Computed values

* NbAuIn2 (P4/mmm): r2SCAN reflectance at a wavelength of 450 nm 46 %, reflectance at a wavelength of 550 nm 46 %, reflectance at a wavelength of 633 nm 45 %, reflectance at a wavelength of 650 nm 45 %
* tetragonal BaAg$_2$O$_4$ (I4$_1$/a): r2SCAN C16 14.3 GPa
* tetragonal CoPtSi$_4$ (P4/mmm): r2SCAN enthalpy of formation -0.44 eV per atom
* LiSnRuO4 (Imma): r2SCAN resistivity–mean free path product along the worst axis 337 ×10⁻¹⁶ Ω m², current spin polarisation P -17 %